4H-carborundum (P6$_{3}$mc, no. 186), Be$_{Si}$-B$_{Si}$ associate, 4H, q = -1, C1 defect symmetry
functional: r2SCAN
minimum B-C bond distance at the defect site: 1.599 angstrom
⟨d(Be–C)⟩ over 3 C neighbors of the defect Be: 1.798 angstrom
total spin moment m$_{spin}$: 0 μ_B